Calculated properties

| crystal | symmetry | experimental value | theory | result |
|---|---|---|---|---|
| MoO3 | Ama2 | MoO3 (α, orthorhombic, Pnma): highest zone-centre phonon = 995 cm⁻¹ (powder, Raman-active modes only, Raman scattering) | DFT-r2SCAN | highest vibration at Γ, without the longitudinal shift 1000 cm⁻¹; strongest Raman line between 120 and 400 cm⁻¹ 200 cm⁻¹; scattering efficiency of the strongest Raman line between 120 and 400 cm⁻¹ 344.2 10⁻⁹ per cm and steradian; share of the strongest Raman line between 120 and 400 cm⁻¹ in the spectrum's area 15 %; scattering efficiency of all the Raman lines between 120 and 400 cm⁻¹, longitudinal ones aside 874.5 10⁻⁹ per cm and steradian |
| ScCo2B2 | I4/mmm | - | DFT-r2SCAN | highest vibration at Γ, without the longitudinal shift 596 cm⁻¹; lowest optical vibration 230 cm⁻¹; root-mean-square frequency of the vibrations 391 cm⁻¹ |
| CsCuO2 | Cmcm | - | r2SCAN+U | highest vibration at Γ, without the longitudinal shift 680 cm⁻¹; share of the strongest infrared line in the strength of all 80 %; strength of the strongest infrared line 1209 km/mol per formula unit; strength per volume of all the infrared lines 17.33 km/mol per Å³; frequency of the strongest infrared line 609 cm⁻¹ |
| AlTiN2 | P4/nmm | - | r2SCAN+rVV10 | highest vibration at Γ, without the longitudinal shift 737 cm⁻¹ |
| ScTi6Sn4 | R-3m | - | DFT-r2SCAN | highest vibration at Γ, without the longitudinal shift 269 cm⁻¹; lowest optical vibration 73 cm⁻¹; frequency of Sc in step with its own copies 168 cm⁻¹ |